ruthenium silver gold oxide (Ru2AgAu3O10) in Pmm2 by vdW-DF-cx (remark: doubtful: it includes the strain energy of another functional's geometry) -> energy of mixing from RuAg2O5 and RuAu2O5 in the I4mm structure -17.69 meV/atom